First-principles data

Compound  Symmetry  System  Method  Result
Hf$_3$MgN$_4$  Pm$\bar{3}$m  Br$_{i}$  DFT-r2SCAN  volume change on inserting one Br atom 28.9 Å³; difference in total cell magnetic moment (with minus without one interstitial Br atom) 0.00 μ_B
CdLiNaO$_2$  P3m1  -  DFT-r2SCAN  atomic volume 12.3 Å³ per atom